DFT results

At the r²SCAN+rVV10 level, the (100) surface of TlVO3 (Pbcm) shows a γ_surf of 0.39 J m-2.
At the G0W0 with spin-orbit coupling level, Cd2ZnTe2Se (Cmc21) shows a computed energy band gap of 1.90 eV.
At the r2SCAN meta-GGA level, monoclinic ZnTiTa2O8 (P2) shows a calculated density of 7.56 g/cm3, a formation energy ΔEcp relative to the most competing phases of 14 meV per atom and a cohesion energy of 6.62 eV atom⁻¹.
When SiSe2 (Ibam) is measured, the density is 3.65 g/cm³. When SiSe2 (phase not stated) is measured, the band gap is 2.4 eV. At the HSE06+D3 level, SiSe2 (Ibam) shows a computed minimum direct band gap of 2.86 eV, a computed Eg (with SOC) of 2.45 eV, a calculated density of 3.92 g/cm3 and a formation energy ΔEcp relative to the most competing phases of 20 meV per atom.
At the r²SCAN+rVV10 level, hexagonal BaPd2Zn3 (P6/mmm) shows a calculated density of 7.87 g/cm3, a formation energy ΔEcp relative to the most competing phases of 44 meV per atom, a cohesion energy of 3.17 eV atom⁻¹ and a DOS(EF) of 0.50 per eV per atom.
According to r2SCAN meta-GGA, tetragonal La4TaN5 (I4) has a bulk elastic modulus of 123 GPa.
According to r²SCAN+rVV10, cubic PdIn2 (Fm-3m) has a net magnetic moment μ of 0.00 μB/atom.
According to HSE06 hybrid DFT, AlTaO3 (C2/m) has a computed minimum direct band gap of 1.37 eV and a computed Eg (with SOC) of 0.93 eV.
According to r²SCAN+rVV10, orthorhombic Tl2BeCl4 (Pnma) has a computed energy band gap of 4.42 eV.
At the r²SCAN+rVV10 level, the (10-10) surface of Sc4InN3 (P63/mmc) shows a γ_surf of 1.71 J m-2.
According to HSE06 hybrid DFT, CdBeS2 (Pna21) (carriers: holes) has a mh* in the lightest direction (HSE06) of 0.68 m₀, a HSE06 hole effective mass along the heaviest direction of 1.68 m₀, an assured hole density-of-states effective mass (HSE06) of 1.08 m₀, a p-type Fermi surface complexity factor calculated with the HSE06 hybrid functional of 1.1, an assured hole Fermi surface complexity factor (HSE06) of 1.1 and a smallest HSE06-calculated vertical energy distance from the hole band to the next band near the VB edge of 0.03 eV.
According to r²SCAN+rVV10, triclinic Y6CrGe2S14 (P1) has a computed energy band gap of 0.55 eV.
According to r2SCAN meta-GGA, Cd5ZnO6 (C2/m) has a volume of 12.5 Å³/atom.
At the HSE06 hybrid DFT level, rhombohedral ZnHfO3 (R-3c) shows a computed minimum direct band gap of 5.24 eV, a calculated density of 8.17 g/cm3 and a formation energy ΔEcp relative to the most competing phases of 80 meV per atom.
According to r²SCAN+rVV10, Sn2O3 (R-3) has a calculated density of 5.63 g/cm3, a formation energy ΔEcp relative to the most competing phases of 81 meV per atom and a cohesion energy of 4.73 eV atom⁻¹.
According to DFT (PBEsol), dilute-limit As incorporation in monoclinic TaNb2C3 (C2/m) has a solution energy of As on the C site of 3.10 eV, an E_sol(As_C) at the solubility limit of 3.53 eV and a change in supercell volume on replacing one carbon atom with arsenic of 12.9 Å³.